Simulation summary

Within TASK, C on Si's site near the interface of SiO2 on Si(001) (model 3) (at a depth of 1.4 Å in amorphous SiO₂ from interface 2, 4-fold coordinated by O) (remark: one site in one model; shallow levels aren't counted) is found to have a charge state stable for all Fermi levels in the Si band gap of 0.00 e.